With DFT (r2SCAN), we obtain for tetragonal SnPtCa2 (P4/mmm) a direction-averaged Drude plasma frequency of 5.676 eV, a bare in-plane plasma frequency ωp,ab of 6.479 eV, an intraband plasma energy for polarisation parallel to the c axis of 3.562 eV, a bulk resistivity × MFP, directional mean of 15.90 10⁻¹⁶ Ω m², a basal-plane ρλ of 12.66 10⁻¹⁶ Ω m² and a c-axis resistivity–mean free path product of 32.53 10⁻¹⁶ Ω m².
Calculations on tetragonal Zn2CaSiAs (I4mm) with DFT (PBEsol) yield a direction-averaged Drude plasma frequency of 5.243 eV, a bare in-plane plasma frequency ωp,ab of 3.712 eV, an intraband plasma energy for polarisation parallel to the c axis of 7.410 eV, a bulk resistivity × MFP, directional mean of 14.65 10⁻¹⁶ Ω m², a basal-plane ρλ of 25.82 10⁻¹⁶ Ω m² and a c-axis resistivity–mean free path product of 7.855 10⁻¹⁶ Ω m².
Calculations on hexagonal BaGeSb (P-6m2) with DFT (PBEsol) yield a direction-averaged Drude plasma frequency of 4.358 eV, a bare in-plane plasma frequency ωp,ab of 4.590 eV, an intraband plasma energy for polarisation parallel to the c axis of 3.853 eV, a bulk resistivity × MFP, directional mean of 19.45 10⁻¹⁶ Ω m², a basal-plane ρλ of 17.99 10⁻¹⁶ Ω m² and a c-axis resistivity–mean free path product of 23.23 10⁻¹⁶ Ω m².
Calculations on tetragonal ZnRhPtTa (I-4m2) with DFT (PBEsol) (remark: doubtful) yield a direction-averaged Drude plasma frequency of 2.935 eV, a bare in-plane plasma frequency ωp,ab of 2.325 eV, a bulk resistivity × MFP, directional mean of 26.74 10⁻¹⁶ Ω m² and a basal-plane ρλ of 38.82 10⁻¹⁶ Ω m².
Calculations on trigonal Ni2LaAlAs2 (P-3m1) with DFT (r2SCAN) (remark: doubtful: two programs disagree under PBEsol) yield a direction-averaged Drude plasma frequency of 1.579 eV.
Calculations on SrCuAlSi2 (I-4m2) with DFT (r2SCAN) (remark: doubtful) yield a direction-averaged Drude plasma frequency of 3.376 eV, a bare in-plane plasma frequency ωp,ab of 3.620 eV, an intraband plasma energy for polarisation parallel to the c axis of 2.824 eV, a bulk resistivity × MFP, directional mean of 32.02 10⁻¹⁶ Ω m², a basal-plane ρλ of 29.10 10⁻¹⁶ Ω m² and a c-axis resistivity–mean free path product of 40.05 10⁻¹⁶ Ω m².
Calculations on Mg2Pt (I4/mcm) with DFT (PBEsol) yield a direction-averaged Drude plasma frequency of 4.849 eV, a bare in-plane plasma frequency ωp,ab of 5.243 eV, an intraband plasma energy for polarisation parallel to the c axis of 3.944 eV, a bulk resistivity × MFP, directional mean of 16.80 10⁻¹⁶ Ω m², a basal-plane ρλ of 14.55 10⁻¹⁶ Ω m² and a c-axis resistivity–mean free path product of 24.32 10⁻¹⁶ Ω m².
Calculations on MgSn2 (P-62m) (on the lattice of MgIn2) with DFT (r2SCAN) yield a direction-averaged Drude plasma frequency of 7.790 eV, a bare in-plane plasma frequency ωp,ab of 7.971 eV, an intraband plasma energy for polarisation parallel to the c axis of 7.413 eV, a bulk resistivity × MFP, directional mean of 9.391 10⁻¹⁶ Ω m², a basal-plane ρλ of 9.218 10⁻¹⁶ Ω m² and a c-axis resistivity–mean free path product of 9.757 10⁻¹⁶ Ω m².
Calculations on hexagonal SrSi2 (P63mc) (using the BaSi2 cell parameters) with DFT (r2SCAN) (remark: doubtful: two programs disagree under PBEsol) yield a direction-averaged Drude plasma frequency of 1.702 eV and a bare in-plane plasma frequency ωp,ab of 1.600 eV.
With DFT (PBEsol), we obtain for tetragonal InSc2ZnN (P4/mmm) (using the MgSc2InN cell parameters) (remark: doubtful) a direction-averaged Drude plasma frequency of 3.467 eV, an intraband plasma energy for polarisation parallel to the c axis of 3.299 eV and a c-axis resistivity–mean free path product of 27.23 10⁻¹⁶ Ω m².
With DFT (r2SCAN), we obtain for tetragonal SnLaAg (I4/mmm) a direction-averaged Drude plasma frequency of 2.906 eV, a bare in-plane plasma frequency ωp,ab of 2.803 eV, an intraband plasma energy for polarisation parallel to the c axis of 3.103 eV, a bulk resistivity × MFP, directional mean of 17.17 10⁻¹⁶ Ω m², a basal-plane ρλ of 19.30 10⁻¹⁶ Ω m² and a c-axis resistivity–mean free path product of 14.07 10⁻¹⁶ Ω m².
Calculations on cubic Cu4RhTi (F-43m) with DFT (PBEsol) yield a direction-averaged Drude plasma frequency of 3.529 eV, a bulk resistivity × MFP, directional mean of 11.05 10⁻¹⁶ Ω m², a ν (Hill average) of 0.333, a vL (polycrystal) of 5.597 km s⁻¹, a transverse wave speed cT in a polycrystalline solid of 2.804 km s⁻¹ and a ΘD (elastic) of 405.3 K.
With DFT (PBEsol), we obtain for tetragonal PtRh2Hf3 (P4/mmm) a direction-averaged Drude plasma frequency of 6.157 eV, a bare in-plane plasma frequency ωp,ab of 6.462 eV, an intraband plasma energy for polarisation parallel to the c axis of 5.497 eV, a bulk resistivity × MFP, directional mean of 7.293 10⁻¹⁶ Ω m², a basal-plane ρλ of 6.637 10⁻¹⁶ Ω m² and a c-axis resistivity–mean free path product of 9.093 10⁻¹⁶ Ω m².
Calculations on tetragonal InIr2Ti (I4/mmm) with DFT (PBEsol) (remark: doubtful) yield a direction-averaged Drude plasma frequency of 4.987 eV, a bare in-plane plasma frequency ωp,ab of 2.489 eV, a bulk resistivity × MFP, directional mean of 14.56 10⁻¹⁶ Ω m² and a basal-plane ρλ of 56.66 10⁻¹⁶ Ω m².
Calculations on tetragonal RhRuZrSc (P4mm) with r²SCAN+rVV10 yield a direction-averaged Drude plasma frequency of 3.607 eV, a bare in-plane plasma frequency ωp,ab of 3.875 eV, a bulk resistivity × MFP, directional mean of 20.94 10⁻¹⁶ Ω m², a basal-plane ρλ of 17.45 10⁻¹⁶ Ω m² and a c-axis resistivity–mean free path product of 34.93 10⁻¹⁶ Ω m².
Calculations on tetragonal Al5Cu (P4/mmm) with r²SCAN+rVV10 yield a direction-averaged Drude plasma frequency of 9.921 eV, a bare in-plane plasma frequency ωp,ab of 10.33 eV, an intraband plasma energy for polarisation parallel to the c axis of 9.059 eV, a bulk resistivity × MFP, directional mean of 6.576 10⁻¹⁶ Ω m², a basal-plane ρλ of 6.232 10⁻¹⁶ Ω m² and a c-axis resistivity–mean free path product of 7.394 10⁻¹⁶ Ω m².